First-principles data

| compound | symmetry | theory | spin-Hall conductivity (SHC) at the r²SCAN level [ħ/e S/cm] | unconventional spin Hall conductivity (r²SCAN, spin polarisation along the spin flow) [ħ/e S/cm] |
|---|---|---|---|---|
| tantalum telluride (TaTe5) | Cmcm | r2SCAN, intrinsic part, bands filled at 300 K | 232 | 230 |